β-Li2TiO3 (C2/c) (+2% biaxial strain in the (100) plane) was studied in PBEsol, where its calculated band-gap energy equals 3.1 eV. ordered Ba0.5Sr0.5F2 (Fd-3m, No. 227) was studied in r²SCAN+rVV10 (remark: doubtful: it includes the strain energy of another functional's geometry), where its ΔE relative to the R-3m configuration equals 0.280 meV atom⁻¹. VTl2CS (P-6m2, No. 187) (spins ferromagnetic) was studied in PBE, where its average DOS within approximately ±0.4 eV of the Fermi level equals 0.482 states/eV per atom and its spin polarization near the Fermi level equals 46.14 %. hexagonal GaN (+1.2% uniaxial strain along [1-100]) was studied in GFN1-xTB (tight binding), where its lowest zone-centre optic mode frequency (negative when imaginary) equals 96.79 cm^-1.